Simulation summary

Crystal	Space group	System	Functional	Remark	Result	experiment
Ga4Te2SeS	-	nanosheet	DFT-PBEsol	-	ionization potential 5.5 eV	-
strontium orthogermanate	I4/mmm, #139	neutral Ge(i) center, 35 atoms per supercell, pure elements as reference	DFT-PBEsol	-	defect formation energy 5.7 eV	-
Ti2In5	-	(100) thin film, ≈10 Å thick, In → Zn substitution at the outermost In sites	PBEsol+DMFT	-	largest lasting moment of a d shell in the paramagnet 0.851 μB; largest instantaneous moment of a d shell 1.877 μB; mass enhancement of the quasiparticles 1.534	-
NiCuAl2(110) surface	P4/mmm, #123	6.1 Å thick	hybrid DFT (HSE06)	doubtful	work function 4.7 eV	-
Pt2PdAl	Fmmm, #69	neutral V(Pt) center (12-fold site), 32 atoms per supercell	MVS	-	density of states within about 0.4 eV of the Fermi level 0.524 states/eV per atom	-
Ag3In2Sn2(001) surface	C2/m, #12	9.6 Å thick	r2SCAN+SOC	-	work function 4.3 eV	-
8H-ZnS	P63mc	Ru substituting for Zn (site 2 of 4), 1 in 24	rMS-RPBEl	-	net spin moment of the cell 2 μB; largest spin moment on one atom 1.340 μB	-
G-phase Ti6Ni7Al16	-	-	optB88-vdW	-	density of states within about 0.4 eV of the Fermi level 0.434 states/eV per atom	-
Mg2GaAl2(001) surface	P2/m, #10	6.9 Å thick	hybrid DFT (HSE06)	doubtful	work function 4.2 eV	-
Lu2FeS4	Fd-3m, #227	Se(S) center, 1/16 substitution	DFT (r2SCAN)	doubtful: the cell isn't fully relaxed	substitution energy 0.5 eV	-
ScGa(100) surface	Cmcm, #63	4.0 Å thick	DFT-PBEsol	-	density of states within about 0.2 eV of the Fermi level 1.499 states/eV per atom	-
Pd3Te4	Fd-3m	-	hybrid DFT (HSE06)	-	bulk modulus 82 GPa	-
Ca4Fe4P4CN3	I4mm	-	r2SCAN+rVV10	-	energy of formation -0.8 eV per atom	-
Cs2PbCl2At2	I4/mmm	neutral H interstitial, 35-atom cell	hybrid DFT (HSE06)	doubtful: differences from other cells or methods may come from unequal k-meshes, smearings or other settings	largest spin moment on one atom 0.348 μB	-
SrRhAs(001) surface	P2_13, #198	13.0 Å thick	hybrid DFT (HSE06)	doubtful: it includes the strain energy of another functional's geometry	surface energy 1.0 J/m²	-
chalcopyrite ZnSiAs2	I-42d	Se substituting for Zn, 1 in 10	DFT-PBEsol	-	substitution energy 2.3 eV	-
Sc4TiN4(100) surface	I4/m, #87	10.4 Å thick	DFT (r2SCAN)	-	mean distance to the nearest neighbour 2.091 Å; distance between the film's outermost nuclei 9.801 Å; shortest distance between two atoms 1.953 Å	-
TiO2-II	Pbcn	-	r2SCAN+rVV10	-	theoretical smallest direct gap 3.102 eV	TiO2 (anatase, I41/amd): smallest direct gap = 3.5 eV
iron disilicide	Cmce, #64	Ag(Fe) center (site 2 of 2), 1/8 substitution	PET-OMat-S (machine-learned potential)	-	substitution energy 3.6 eV	-
Pd2AuCu2	C2/m, #12	-	TASK	-	density of states within about 0.2 eV of the Fermi level 0.294 states/eV per atom	-
2H-molybdenum(IV) telluride	-	As(Mo) center, 1/8 substitution	DFT (LDA)	-	theoretical gap between filled and empty levels 0.000 eV	-
ZrSn3Se8	P2/m, #10	Al(Sn) center (site 1 of 2), 1/9 substitution	r2SCAN+D3(BJ)	-	density of states within about 0.4 eV of the Fermi level 0.388 states/eV per atom	-
TaRh2Al(100) surface	I4/mmm, #139	10.1 Å thick	DFT-PBEsol	-	work function 4.7 eV	-
Cd2HgS3	P3m1, #156	-	DFT (r2SCAN)	-	lattice constant a 4.176 Å; lattice constant c 10.21 Å; density 5.620 g/cm³; mean distance to the nearest neighbour 2.552 Å; shortest distance between two atoms 2.549 Å	-